We ran r2SCAN on BiAlCd₂O₆ (R3, No. 146) (lattice fixed to that of Mg₂AlBiO₆) and found that its wavenumber of the lowest-lying optical phonon at the Brillouin zone centre (negative if imaginary) is 76.15 cm^-1, its mean electronic dielectric constant ε∞ is 4.552 and its isotropically averaged refractive index n(λ → ∞) is 2.134.
When SnInCu₃Se₂ (R3̄m, No. 166) is calculated with PBEsol, the wavenumber of the lowest-lying optical phonon at the Brillouin zone centre (negative if imaginary) is 40.72 cm^-1, the phonon-limited basal-plane resistivity at 300 K is 56.74 μΩ cm, the phonon-limited electrical resistivity ρc at 300 K is 56.42 μΩ cm, the EPC constant λ is 1.147 and the mean free path le of conduction electrons at 300 K is 2.552 nm.
We ran SevenNet-l3i5 (machine-learned potential) on HfScN (P6̄m2, No. 187) and found that its wavenumber of the lowest-lying optical phonon at the Brillouin zone centre (negative if imaginary) is 35.85 cm^-1.
We ran PBEsol on NaSbSe₂ (R3̄m, No. 166) (under biaxial strain of +0.75% in the (112̄0) plane) and found that its wavenumber of the lowest-lying optical phonon at the Brillouin zone centre (negative if imaginary) is 72.08 cm^-1.
When ScBaGeF (P4/nmm, No. 129) (under biaxial strain of +2% in the (110) plane) is calculated with r2SCAN+D3(BJ), the wavenumber of the lowest-lying optical phonon at the Brillouin zone centre (negative if imaginary) is 46.97 cm^-1.
We ran PBEsol on Zn₃HgS₂Se₂ (Pm, No. 6) and found that its wavenumber of the lowest-lying optical phonon at the Brillouin zone centre (negative if imaginary) is 31.28 cm^-1.
We ran PBEsol on BeMgCsF₅ (P1, No. 1) and found that its wavenumber of the lowest-lying optical phonon at the Brillouin zone centre (negative if imaginary) is 35.42 cm^-1, its mean electronic dielectric constant ε∞ is 1.888 and its isotropically averaged refractive index n(λ → ∞) is 1.374.
We ran PBEsol on SnCdAsSb (I2₁2₁2₁, No. 24) and found that its wavenumber of the lowest-lying optical phonon at the Brillouin zone centre (negative if imaginary) is 32.99 cm^-1, its isotropic average of the lattice thermal conductivity tensor at 300 K is 3.928 W m⁻¹ K⁻¹ and its κl,avg (300 K, no isotope scattering) is 3.961 W m⁻¹ K⁻¹.
We ran SevenNet-0 (machine-learned potential) on InAg₂ (Cmcm, No. 63) (under biaxial strain of -1.5% in the (001) plane) and found that its wavenumber of the lowest-lying optical phonon at the Brillouin zone centre (negative if imaginary) is 40.28 cm^-1.
We ran SevenNet-l3i5 (machine-learned potential) on CuK₃O₂ (Ibam, No. 72) and found that its wavenumber of the lowest-lying optical phonon at the Brillouin zone centre (negative if imaginary) is -30.87 cm^-1.
We ran r2SCAN on InAl₄P₃Bi₂ (R3m, No. 160) and found that its wavenumber of the lowest-lying optical phonon at the Brillouin zone centre (negative if imaginary) is 29.59 cm^-1, its isotropic average of the lattice thermal conductivity tensor at 300 K is 13.10 W m⁻¹ K⁻¹, its lattice thermal conductivity κ⊥ (normal to c) at 300 K is 16.69 W m⁻¹ K⁻¹ and its κl,avg (300 K, no isotope scattering) is 13.10 W m⁻¹ K⁻¹.
We ran PBEsol on CoNiZnGa (I-4m2) and found that its wavenumber of the lowest-lying optical phonon at the Brillouin zone centre (negative if imaginary) is 194.0 cm^-1.